Simulation summary

GaBNP (P3m1), (11-20) surface, 7.9 Å film; DFT (r2SCAN); ionization potential 5.4 eV
KGdTe4 (P4/nbm), (100) surface, 13.5 Å film; DFT (PBEsol); ionization potential 4.6 eV
RbKBrI(110) (No. 123), 13.8 Å thick film; DFT (r2SCAN); ionization potential 6.0 eV
SrH4N2(001) (No. 141), 13.6 Å thick film; optPBE-vdW; ionization potential 4.1 eV
SnGe4Si(010) (No. 8), 8.2 Å film with H-terminated surfaces; r²SCAN+D3(BJ); ionization potential 4.6 eV
InBiSe2(11-20) (No. 160), 4.2 Å thick film; optB86b-vdW; ionization potential 4.9 eV
ordered In0.5Ga0.5Te (No. 164), 2D sheet, number of layers: 3; HISS (remark: doubtful); ionization potential 5.5 eV
InAl2P2As(10-10) (No. 186), 3.5 Å thick film; HISS; ionization potential 5.8 eV
ordered Cs0.5Li0.5Cl(100) (No. 129), 12.1 Å thick film; HISS; ionization potential 7.6 eV
Rb2UO4(100) (No. 139), 6.5 Å thick film; TASK; ionization potential 2.5 eV
Cd3S2Te(11-20) (No. 156), 8.5 Å thick film; DFT (r2SCAN); ionization potential 5.8 eV
BaAlSiF(101) (No. 129), 11.5 Å thick film; HSE12+SOC; ionization potential 4.0 eV
Cu2HgGeS2Te2(110) (No. 42), 8.7 Å thick film; DFT (PBEsol) (remark: doubtful: the cells may differ in a second way, such as a distortion that only some of them made, so their differences needn't come from the stated change); ionization potential 4.8 eV
LiCl(10-10) (No. 194), 12.3 Å thick film; SCAN; ionization potential 7.9 eV
NiGaF6(10-10) (No. 148), 7.1 Å thick film; DFT (r2SCAN); ionization potential 9.5 eV
AgCuIn2Te4(100) (No. 121), 6.3 Å thick film; hybrid DFT (HSE06); ionization potential 5.5 eV
RbCrVCl6(11-20) (No. 149), 6.2 Å thick film; hybrid DFT (HSE06); ionization potential 6.8 eV
kermesite (Sb2OS2), 2D sheet, number of layers: 2; HSE06+D3(BJ); ionization potential 5.8 eV
ordered MgSe0.5Te0.5(11-20) (No. 166), 10.0 Å thick film; DFT (LDA); ionization potential 4.9 eV
CdI2 (No. 164), 2D sheet, number of layers: 4; r²SCAN+D3(BJ); ionization potential 6.6 eV
PdCuBr6 (No. 12), 2D sheet, number of layers: 2; HSE06+D3(BJ); ionization potential 7.2 eV
Y2Ti2O5S2(101) (No. 139), 11.1 Å thick film; HISS; ionization potential 5.7 eV
Ba2Ag2S2Se (C2/m), (001) surface, 11.9 Å film; hybrid DFT (HSE06); ionization potential 4.8 eV
Cs4ZnAs2 (R-3m), (11-20) surface, 15.4 Å film; HISS+SOC; ionization potential 2.7 eV
HfZr2S6(11-20) (No. 164), 9.4 Å thick film; DFT (r2SCAN); ionization potential 5.4 eV
WSeTe (No. 59), 2D sheet, number of layers: 2; hybrid DFT (HSE06); ionization potential 5.1 eV
ScInS3 (No. 11), 2D sheet, number of layers: 2; r²SCAN+rVV10; ionization potential 6.7 eV
Mg2Cd3STe4 (Imm2), (100) surface, 9.0 Å film; HSEsol; ionization potential 6.2 eV
InGaS2Se (Cm), (010) surface, 7.6 Å film; DFT (r2SCAN); ionization potential 6.5 eV
Zr2Pt3Se10 (No. 12), 2D sheet, number of layers: 2; SG4; ionization potential 5.1 eV
K2CdSnS4(001) (No. 121), 10.1 Å thick film; DFT (PBEsol); ionization potential 5.8 eV
GeBi2Se4 (No. 166), 2D sheet, 1L nanosheet; TASK; ionization potential 5.8 eV